## Pd<sub>8</sub>Ga<sub>2</sub>Te (C2/m)
r²SCAN results
ε′(633 nm): -3.6
imaginary permittivity ε″ at 633 nm: 18

## Y8Ge5P (I-4)
r²SCAN results
ε′(633 nm): 4.6
imaginary permittivity ε″ at 633 nm: 15

## Sc<sub>2</sub>Pd<sub>4</sub>Zn<sub>3</sub> (C2/m)
r²SCAN results
ε′(633 nm): -6.2
imaginary permittivity ε″ at 633 nm: 17

## Zr3Ir2PtZn3 (P-62m)
r²SCAN results
ε′(633 nm): 4.9
imaginary permittivity ε″ at 633 nm: 16

## Sr<sub>2</sub>PtAlO<sub>6</sub> (P-1)
r²SCAN results
ε′(633 nm): 3.7
imaginary permittivity ε″ at 633 nm: 0.60

## Li<sub>3</sub>Zn<sub>2</sub> (R-3m)
r²SCAN results
ε′(633 nm): -15
imaginary permittivity ε″ at 633 nm: 7.2

## Y<sub>6</sub>GeC<sub>2</sub>Se<sub>3</sub> (C2/m)
r²SCAN results
ε′(633 nm): 7.5
imaginary permittivity ε″ at 633 nm: 8.6

## Sc<sub>3</sub>AgS (Pnma)
r²SCAN results
ε′(633 nm): -2.7
imaginary permittivity ε″ at 633 nm: 10

## Nd<sub>2</sub>MoC<sub>2</sub> (P4<sub>2</sub>/mnm)
r²SCAN results
ε′(633 nm): 2.6
imaginary permittivity ε″ at 633 nm: 15

## Tm4Os7Ge6 (Im-3m)
r²SCAN results
ε′(633 nm): 3.5
imaginary permittivity ε″ at 633 nm: 15

## Ti<sub>3</sub>Cu<sub>4</sub>In<sub>2</sub> (P-3m1)
r²SCAN results
ε′(633 nm): 3.9
imaginary permittivity ε″ at 633 nm: 20

## Sc<sub>2</sub>IrPdGa<sub>4</sub> (Amm2)
r²SCAN results
ε′(633 nm): -2.3
imaginary permittivity ε″ at 633 nm: 17